- CdBe4Te5 (P-4m2), (102) surface plane: r2SCAN+rVV10 (remark: may be polar) surface energy γ 0.58 J m-2
- ZnNi(BO3)2 (R-3), (2-1-16) surface plane, NSP calculation: r²SCAN surface energy γ 1.43 J m-2